DFT results

1. Pd$_5$In$_2$Ge in Pbam, No. 55: r2SCAN a 5.613 Å, b lattice parameter 10.88 Å, lattice parameter c 4.236 Å, calculated density 10.71 g/cc, mean nearest-neighbour distance 2.608 Å, min. internuclear distance 2.504 Å
2. InGaAlP3 in Pm, neutral In-on-Al antisite (site 2 of 2), 24-atom cell: DD-RSH-CAM theoretical widest band gap in the vicinity of the Fermi level 2.196 eV, theoretical highest occupied to lowest unoccupied eigenvalue gap 2.196 eV
3. Cu$_2$ZnSiSe$_4$ in Fmm2, No. 42: HSE06 median energy of optical excitations 6.064 eV
4. Mg$_8$Pd$_2$Sn$_3$ in Cmmm, No. 65, (100) facet, 4.3 Å thick film: PET-OMat-S (machine-learned potential) surface formation energy 0.5 J/m2